Computed values

compound	space group	system	method	result	observed
In2Ga3Al3N8	Pm	-	PBEsol	unit-cell parameter a 7.700 Å; length of lattice vector b 3.231 Å; c 7.725 Å; volumetric mass density 5.469 g/cm3; mean nearest-neighbor separation 1.937 Å; β (conventional cell) 93.32 °	-
CoNi3Si4	R3	-	PBEsol	unit-cell parameter a 6.288 Å; c 7.663 Å	-
normal spinel SnZn2O4	-	-	r²SCAN	unit-cell parameter a 8.639 Å	a = 8.665 Å (spinel)
AlGa7P3As5	No. 6	-	PBEsol	unit-cell parameter a 6.831 Å; length of lattice vector b 3.946 Å; c 13.08 Å; volumetric mass density 4.700 g/cm3; mean nearest-neighbor separation 2.392 Å; β (conventional cell) 100.1 °	-
defect chalcopyrite Ga2HgS4	-	cadmium replacing mercury (Cd_Hg), 1/5 substitution	r²SCAN	unit-cell parameter a 5.586 Å; c 10.25 Å; mean dopant-site bond length (CN = 4) 2.545 Å; relative change in volume per atom -0.042 %	-
Rh	-	-	PBE	unit-cell parameter a 3.833 Å	a = 3.805 Å (fcc)
ordered Si0.125Ge0.875	No. 8	-	PBE	unit-cell parameter a 15.03 Å; length of lattice vector b 4.034 Å; c 6.986 Å	-
zinc-blende CuCl	-	tellurium replacing chlorine (Te_Cl), 1/16 substitution	PBEsol	unit-cell parameter a 5.335 Å; mean dopant-site bond length (CN = 4) 2.438 Å; relative change in volume per atom 2.327 %	-